With DFT (r2SCAN), we obtain for monoclinic Er2Na3PuS6 [C2/m] an Er–S nearest-neighbor distance of 2.73 Å, a Pu–S nearest-neighbor distance of 2.79 Å and a Na–S nearest-neighbor distance of 2.87 Å.